First-principles data

Crystal	Space group	Case	Theory	Remark	Result
SrIrNi	Imma, orthorhombic	-0.8% uniaxial strain along [100]	PET-OMat-S (machine-learned potential)	-	energy relative to the unstrained cell 0.640 meV/atom; uniaxial stress, positive in tension -1.408 GPa
Nb4Mo2Co7	R3m	+3.6% biaxial strain in the (0001) plane	MACE-MPA-0 (machine-learned potential)	-	energy relative to the unstrained cell 33.47 meV/atom; mean in-plane stress, positive in tension 10.52 GPa
BaCo6As2	P4/mmm, tetragonal	+1.6% biaxial strain in the (001) plane	SevenNet-0 (machine-learned potential)	-	energy relative to the unstrained cell 2.611 meV/atom; mean in-plane stress, positive in tension 1.610 GPa
W6CoPtNi4	Amm2	-1.5% biaxial strain in the (100) plane	SevenNet-0 (machine-learned potential)	-	energy relative to the unstrained cell 7.608 meV/atom; mean in-plane stress, positive in tension -5.803 GPa
Li2HCl	R-3m, rhombohedral	+2% biaxial strain in the (0001) plane	PET-OMat-S (machine-learned potential)	-	energy relative to the unstrained cell 2.526 meV/atom; mean in-plane stress, positive in tension 1.528 GPa
MnFe14Si	Cmmm, orthorhombic	+2.25% uniaxial strain along [100]	PET-OMat-S (machine-learned potential)	-	energy relative to the unstrained cell 2.383 meV/atom; uniaxial stress, positive in tension 2.940 GPa
rock-salt InTe	-	-1% uniaxial strain along [110]	PET-MAD-S 1.6 (machine-learned potential)	-	energy relative to the unstrained cell 0.343 meV/atom; uniaxial stress, positive in tension -0.363 GPa
In4NAs2Sb	R3m, rhombohedral	-2% uniaxial strain along [0001]	PET-OMat-S (machine-learned potential)	-	energy relative to the unstrained cell 2.923 meV/atom; uniaxial stress, positive in tension -1.679 GPa
NaSn2As2	R-3m, rhombohedral	+1.5% uniaxial strain along [1-100], other dimensions held	PET-MAD-S 1.6 (machine-learned potential)	-	energy relative to the unstrained cell 1.310 meV/atom; uniaxial stress, positive in tension 1.075 GPa
SnMg2F6	P-62m, hexagonal	-1% uniaxial strain along [0001]	DFT-PBEsol	-	energy relative to the unstrained cell 0.515 meV/atom; uniaxial stress, positive in tension -0.831 GPa
Sn4Se3SC4N4F4	Pm, monoclinic	+1.5% biaxial strain in the (001) plane, other dimensions held	rev-vdW-DF2	-	energy relative to the unstrained cell 1.074 meV/atom; mean in-plane stress, positive in tension 0.678 GPa
SnGeSi8	Imm2	-1% uniaxial strain along [001]	DFT-PBEsol	-	energy relative to the unstrained cell 0.714 meV/atom; uniaxial stress, positive in tension -1.032 GPa
YAu2GaAl	P4/nmm	+0.8% biaxial strain in the (001) plane	DFT-r2SCAN	doubtful	energy relative to the unstrained cell 0.948 meV/atom
ordered HgSe0.8Te0.2	P3m1, trigonal	-0.5% uniaxial strain along [0001]	DFT-PBEsol	-	energy relative to the unstrained cell 0.144 meV/atom; uniaxial stress, positive in tension -0.295 GPa
RbSc5Te8	C2/m	+2% uniaxial strain along [100], other dimensions held	DFT-r2SCAN	-	energy relative to the unstrained cell 2.039 meV/atom; uniaxial stress, positive in tension 1.068 GPa
Co3Pt2	P-3m1, trigonal	+1.5% biaxial strain in the (0001) plane, other dimensions held	MACE-MPA-0 (machine-learned potential)	-	energy relative to the unstrained cell 9.714 meV/atom; mean in-plane stress, positive in tension 7.507 GPa
HfZrI4Cl2	C2, monoclinic	-2% biaxial strain in the (001) plane	DFT (LDA)	-	energy relative to the unstrained cell 2.959 meV/atom; mean in-plane stress, positive in tension -0.663 GPa
Na3AuTe2	I4132, cubic	+1.2% uniaxial strain along [111]	DFT-r2SCAN	-	energy relative to the unstrained cell 0.130 meV/atom; uniaxial stress, positive in tension 0.241 GPa
Chevrel-phase Mo3Te4	-	+1.6% biaxial strain in the (11-20) plane, other dimensions held	PET-MAD-S 1.6 (machine-learned potential)	-	energy relative to the unstrained cell 2.998 meV/atom; mean in-plane stress, positive in tension 1.061 GPa
Sn2Pb3Si3	Amm2, orthorhombic	+1.5% biaxial strain in the (001) plane	DFT-r2SCAN	-	energy relative to the unstrained cell 3.031 meV/atom; mean in-plane stress, positive in tension 1.011 GPa
Hg3S2Se	P63mc, hexagonal	+3% biaxial strain in the (0001) plane, other dimensions held	MS0	-	energy relative to the unstrained cell 16.85 meV/atom; mean in-plane stress, positive in tension 3.220 GPa
In2Al2P3Sb	R3m	-1% biaxial strain in the (11-20) plane	MACE-MPA-0 (machine-learned potential)	-	energy relative to the unstrained cell 1.877 meV/atom; mean in-plane stress, positive in tension -1.195 GPa
SnWO5	C2, monoclinic	+3% uniaxial strain along [010], other dimensions held	DFT-PBEsol	-	energy relative to the unstrained cell 5.668 meV/atom; uniaxial stress, positive in tension 5.489 GPa
Pb4Sn3Se2Te5	R3m, rhombohedral	-0.75% biaxial strain in the (0001) plane	PET-OMat-S (machine-learned potential)	-	energy relative to the unstrained cell 0.523 meV/atom; mean in-plane stress, positive in tension -0.351 GPa
La4CuO7	C2/m, monoclinic	-0.8% uniaxial strain along [100]	MACE-MPA-0 (machine-learned potential)	-	energy relative to the unstrained cell 0.378 meV/atom; uniaxial stress, positive in tension -0.981 GPa
RbYIn2Br6	R3, rhombohedral	-1.6% biaxial strain in the (10-10) plane	DFT-PBEsol	-	energy relative to the unstrained cell 0.453 meV/atom; mean in-plane stress, positive in tension -0.102 GPa
CaSc2O4	Pnma	+5.4% shear strain between [100] and [010]	DFT-PBEsol	-	energy relative to the unstrained cell 7.914 meV/atom; shear stress 4.043 GPa
ZnGa2Se4	Fd-3m, cubic	-4.5% uniaxial strain along [110]	N12	-	energy relative to the unstrained cell 11.97 meV/atom; uniaxial stress, positive in tension -3.936 GPa
baddeleyite-type HfO2	-	+3% shear strain between [010] and [001]	DFT-r2SCAN	-	energy relative to the unstrained cell 3.349 meV/atom; shear stress 3.132 GPa
ScTaO4	P21, monoclinic	+1.5% shear strain between [100] and [010]	DFT-PBEsol	-	energy relative to the unstrained cell 1.101 meV/atom; shear stress 2.185 GPa
SrSi2-type BaSi2	-	+2.4% biaxial strain in the (001) plane	DFT-r2SCAN	-	energy relative to the unstrained cell 8.763 meV/atom; mean in-plane stress, positive in tension 2.290 GPa
CuInSi2O6	R3, rhombohedral	-0.5% biaxial strain in the (0001) plane	DFT-PBEsol	-	energy relative to the unstrained cell 0.786 meV/atom; mean in-plane stress, positive in tension -2.244 GPa